DFT results

Hf2ON2 (I4/mmm), Al substitutional on Hf (AlHf) by r²SCAN with HSE06 band edges (remark: further charges may be stable) → number of unpaired electrons (q = 0) 1, number of unpaired electrons (q = -1) 0.00
KNb3O8 (Cmcm), Ni substitutional on Nb (NiNb), site 8f at 0 0.37 0.06 by r²SCAN with HSE06 band edges (remark: further charges may be stable) → number of unpaired electrons (q = +3) 2, number of unpaired electrons (q = +2) 1, number of unpaired electrons (q = 0) 1, number of unpaired electrons (q = -1) 4, number of unpaired electrons (q = -2) 3
Hf3ZrO8 (I-42m), Nb substitutional on Zr (NbZr) by r²SCAN with HSE06 band edges → number of unpaired electrons (q = +1) 0.00, number of unpaired electrons (q = 0) 1, number of unpaired electrons (q = -1) 2
beta-Mg2P2O7 (C2/m), N substitutional on O (NO), site 2c at 0 0 0.5 by r²SCAN with HSE06 band edges (remark: further charges may be stable) → number of unpaired electrons (q = 0) 1, number of unpaired electrons (q = -1) 0.00
InGaN2 (I-42d), In vacancy (VIn) by r²SCAN with HSE06 band edges (remark: further charges may be stable) → number of unpaired electrons (q = +3) 0.00, number of unpaired electrons (q = -1) 2
Sr2Si2Se5 (P2_1/c), Br substitutional on Se (BrSe), site 4e at 0.33 0.51 0.29 by r²SCAN+rVV10 with HSE06 band edges → number of unpaired electrons (q = +1) 0.00, number of unpaired electrons (q = 0) 1, number of unpaired electrons (q = -1) 0.00
K2Cd(SeO3)2 (R-3m), O self-interstitial (O_i) by r²SCAN with HSE06 band edges (remark: further charges may be stable) → number of unpaired electrons (q = +1) 1, number of unpaired electrons (q = 0) 0.00, number of unpaired electrons (q = -1) 1, number of unpaired electrons (q = -2) 0.00
orthorhombic LaYO3 (Pnma), O vacancy, site 8d at 0.19 0.57 0.69 by r²SCAN with HSE06 band edges (remark: further charges may be stable) → number of unpaired electrons (q = +2) 0.00, number of unpaired electrons (q = +1) 1, number of unpaired electrons (q = 0) 0.00, number of unpaired electrons (q = -1) 1, number of unpaired electrons (q = -2) 2
MgSnP2 (I-42d), Mg vacancy (VMg) by r²SCAN with HSE06 band edges (remark: further charges may be stable) → number of unpaired electrons (q = +1) 1, number of unpaired electrons (q = 0) 0.00, number of unpaired electrons (q = -2) 0.00
MgSeO4 (Pnma), O self-interstitial (O_i) by r²SCAN with HSE06 band edges → number of unpaired electrons (q = +2) 0.00, number of unpaired electrons (q = +1) 1, number of unpaired electrons (q = 0) 0.00, number of unpaired electrons (q = -2) 0.00
LiNbO2 (R3m), H in an interstitial position (H_i) by r²SCAN with HSE06 band edges → number of unpaired electrons (q = +1) 0.00, number of unpaired electrons (q = 0) 1, number of unpaired electrons (q = -1) 0.00
Ta2Pt3Se8 (Pbam), Eu substitutional on Pt (EuPt), site 2a at 0 0 0 by r²SCAN with HSE06 band edges → number of unpaired electrons (q = +1) 6, number of unpaired electrons (q = 0) 7
KScO2 (R-3m), F substitutional on O (FO) by r²SCAN with HSE06 band edges (remark: further charges may be stable) → number of unpaired electrons (q = +1) 0.00, number of unpaired electrons (q = 0) 1
LiZn(CO3)(OH) (Pmn2_1), Li-on-Zn antisite (LiZn) by r²SCAN with HSE06 band edges (remark: further charges may be stable) → number of unpaired electrons (q = 0) 1, number of unpaired electrons (q = -1) 0.00
orthorhombic CaTiO3 (Pnma), interstitial O by r²SCAN with HSE06 band edges (remark: By its imaginary polar vibration the perfect crystal would distort at 0 K, and these numbers are for the undistorted form) → number of unpaired electrons (q = +2) 0.00, number of unpaired electrons (q = +1) 1, number of unpaired electrons (q = 0) 0.00, number of unpaired electrons (q = -2) 0.00
La3ZnAlS7 (P6_3), Al vacancy (VAl) by r²SCAN with HSE06 band edges (remark: further charges may be stable) → number of unpaired electrons (q = +3) 0.00, number of unpaired electrons (q = +2) 1, number of unpaired electrons (q = +1) 0.00, number of unpaired electrons (q = -1) 0.00, number of unpaired electrons (q = -3) 0.00
Zn2SnSiP4 (I-4), Si vacancy (VSi) by r²SCAN with HSE06 band edges (remark: further charges may be stable) → number of unpaired electrons (q = +2) 0.00, number of unpaired electrons (q = +1) 1, number of unpaired electrons (q = 0) 0.00, number of unpaired electrons (q = -2) 0.00
Cu2ZnGeTe4 (I-4), Zn on Ge's site by r²SCAN+rVV10 with HSE06 band edges (remark: further charges may be stable) → number of unpaired electrons (q = 0) 0.00, number of unpaired electrons (q = -1) 1, number of unpaired electrons (q = -2) 0.00
MgZn4S5 (P3m1), interstitial Zn by r²SCAN with HSE06 band edges (remark: further charges may be stable) → number of unpaired electrons (q = +2) 0.00, number of unpaired electrons (q = +1) 1, number of unpaired electrons (q = 0) 0.00
ThOSe (P4/nmm), O vacancy (VO) by r²SCAN with HSE06 band edges (remark: further charges may be stable) → number of unpaired electrons (q = +2) 0.00, number of unpaired electrons (q = +1) 1, number of unpaired electrons (q = 0) 0.00
Mg2CdSeS2 (Cmc2_1), Ni substitutional on Mg (NiMg) by r²SCAN+rVV10 with HSE06 band edges → number of unpaired electrons (q = +1) 3, number of unpaired electrons (q = 0) 2, number of unpaired electrons (q = -1) 1
SrV2O6 (C2/m), Mo substitutional on vanadium (Mo_V) by r²SCAN with HSE06 band edges (remark: The perfect crystal gains by a distortion that a defect or a carrier set off in another calculation, so it is probably unstable at 0 K, and these numbers are for the undistorted form) → number of unpaired electrons (q = +1) 0.00, number of unpaired electrons (q = 0) 1
MgTa2O6 (Pbcn), Li on Mg's site by r²SCAN with HSE06 band edges (remark: further charges may be stable) → number of unpaired electrons (q = 0) 1, number of unpaired electrons (q = -1) 0.00
HfSe3 (P2_1/m), P substitutional on Se (PSe), site 2e at 0.61 0.25 0.83 by r²SCAN+rVV10 with HSE06 band edges → number of unpaired electrons (q = 0) 1, number of unpaired electrons (q = -1) 0.00
Mg2ZnP2 (P3m1), Mg self-interstitial (Mg_i) by r²SCAN with HSE06 band edges (remark: further charges may be stable) → number of unpaired electrons (q = +2) 0.00, number of unpaired electrons (q = +1) 1, number of unpaired electrons (q = 0) 0.00
Ta2Ni3S8 (Pbam), Mn substitutional on Ni (MnNi), site 4g at 0.15 0.27 0 by r²SCAN with HSE06 band edges → number of unpaired electrons (q = +1) 4, number of unpaired electrons (q = 0) 3
beta-ThCl4, Y substitutional on Th (YTh) by r²SCAN+rVV10 with HSE06 band edges (remark: further charges may be stable) → number of unpaired electrons (q = 0) 1, number of unpaired electrons (q = -1) 0.00
Sr2MgH6 (P-3m1), La on Sr's site by r²SCAN with HSE06 band edges (remark: further charges may be stable) → number of unpaired electrons (q = +1) 0.00, number of unpaired electrons (q = 0) 1
NaLaGa4S8 (Fddd), Mg on Ga's site, site 32h at 0.09 0.3 0.25 by r²SCAN with HSE06 band edges → number of unpaired electrons (q = +1) 0.00, number of unpaired electrons (q = 0) 1, number of unpaired electrons (q = -1) 0.00
Mg3TeSe2 (Cc), N substitutional on Te (NTe) by r²SCAN+rVV10 with HSE06 band edges (remark: further charges may be stable) → number of unpaired electrons (q = 0) 1, number of unpaired electrons (q = -1) 0.00
kesterite Ag2ZnSiSe4, Li substitutional on Zn (LiZn) by r²SCAN with HSE06 band edges → number of unpaired electrons (q = 0) 1, number of unpaired electrons (q = -1) 0.00
Y6SeO12 (R-3), O vacancy, site 18f at 0.04 0.18 0.89 by r²SCAN with HSE06 band edges (remark: further charges may be stable) → number of unpaired electrons (q = +2) 0.00, number of unpaired electrons (q = +1) 1, number of unpaired electrons (q = 0) 0.00